DFT results

* triclinic K₂Se₂O₅ (P1): r²SCAN volume 20.7 A^3/atom